Simulation summary

Within DFT-r2SCAN, V6CoNi in Pm-3 is found to have a ΔHf of -0.2 eV per atom.
Within DFT-r2SCAN, the (1 0 0) G-phase Ti₆Ni₁₆Ge₇ surface (ISPIN = 1) is found to have a WF of 4.8 eV.
Within DFT-HSE06, SiO2 in Cm is found to have a calculated band-gap energy of 7.5 eV. Experimentally, SiO2 (phase not stated) has a band gap of 9.0 eV (indirect).
Within the study of adsorption in HSE06 (starting from r2SCAN+rVV10's structures), the (0 0 1) ordered GeSe₀.₈₇₅S₀.₁₂₅ surface in P-1 is found to have an adsorption energy E_ads of CO calculated with the HSE06 hybrid functional of -0.01 eV.
Within the study of a defect (r2SCAN, against HSE06's band edges), a C interstitial in scheelite-type erbium vanadate is found to have a defect formation energy at mid-gap under the most favorable growth conditions of 1.98 eV and an interstitial E_f at EF = Eg/2 (elemental chemical potential) of 1.98 eV.
the (1 0 0) Y₂Rh₂Si surface in Immm was studied in DFT-r2SCAN, where its r2SCAN molecular adsorption energy of CH₄ equals -0.11 eV.
Ta12MoO33 in C2 was studied in DFT-HSE06, where its calculated band-gap energy equals 3.8 eV.
the (0001) Zr₂N surface in P-3m1 was studied in DFT-r2SCAN, where its WF equals 4.2 eV.